DFT results

compound; symmetry; case; experimental value; functional; remark; magnetic moment per atom [Bohr magnetons per atom]
CrSSe; -; 2D form, fixed VSSe cell; -; MS2; -; 0.77
Co3Au5; P4mm; -; -; GGA-PBE; -; 0.66
CrN₂Nb; R-3m; -; -; GGA-PBEsol; -; 0.47
BaFe₂S₄; P6₃22; -; -; GGA-PBE; -; 0.00
Mo₃ReS₈; P-6m2; -; -; PBEsol+D3(BJ)-ATM; -; 0.00
MnO₃Ti-II; -; at 4 GPa; -; GGA-PBEsol; -; 0.00
face-centered cubic Co; -; -; saturation moment per atom = 1.7 μB (fcc, approximate value); r²SCAN; -; 1.82
NbO₆RuSr₂; P4/mmm; -; -; GGA-PBE; -; 0.11
Cr3MnSe4; P2/m; -; -; HSE; -; 0.12
PbRuO3; Pm-3m; -; -; GGA-PBEsol; doubtful; 0.29
F₅Fe₄O₃; Amm2; [010] axis strained uniaxially by -0.75%; -; GGA-PBE; -; 0.04
CoO₂Zn; P3m1; AFM, alternating (0001) planes; -; GGA-PBEsol; -; 0.00
CoCs₂F₆Mn; P4/mmm; -; CoCs2F6Mn (12R, R-3m): saturation moment per atom = 0.199 μB; r²SCAN; -; 0.20
AlF₇K₂Mn; Imma; -; -; r²SCAN; -; 0.00
antiperovskite Co3SnC; Pm-3m; -1.2% biaxial strain in the (001) plane; -; LDA; -; 0.15
Hf3V2N5; R-3m; +1% uniaxial strain along [0001]; -; GGA-PBE; doubtful; 0.13
Co₂IrNi; P3m1; -; -; GGA-PBE; -; 1.11
MnS₂Zn; Cm; biaxially strained by -0.75% in the (010) plane; -; GGA-PBEsol; -; 0.00
CdCu₂O₆Sn₃; P4mm; biaxially strained by -1.5% in the (001) plane; -; PBE+D3; -; 0.00
FeK₂O₄Tl₃; Ibam; -; -; PBE+U; -; 0.00
F₉FeMn₂Rb₃; P6₃/mmc; -; -; r²SCAN; -; 0.00
Ba3Mn2O8; R-3m; -; -; RPBE; -; 0.31
Ag₂CoS₄Sn; I-42m; -; -; GGA-PBE; -; 0.37
As₂Br₂MnV; Pm; -; -; GGA-PBE; -; 0.67
Mn₃NSn; R-3m; biaxially strained by +2.4% in the (0001) plane; unstrained Mn3NSn (perovskite, Pm-3m): saturation moment per atom = 0.396 μB (ferromagnetic, per Mn atom); LDA; -; 0.00
SrMn2Sb2O8; R-3; -; -; PBE+U; -; 0.00
Li₂O₈V₃Zn; P31c; -; -; r²SCAN; -; 0.21
N₅Nb₄V; I4/mmm; -; -; GGA-PBEsol; -; 0.10
CdFe₄O₈Zn; Pmmn; -; -; r²SCAN; -; 0.00
CuGdLaO₄; Cmcm; -; -; r²SCAN; -; 1.00
CrNbO₁₀S₂; P4; [100] axis strained uniaxially by +3%; -; GGA-PBEsol; -; 0.19
Na2Li4MnO5; I4mm; -; -; PBE+U; -; 0.25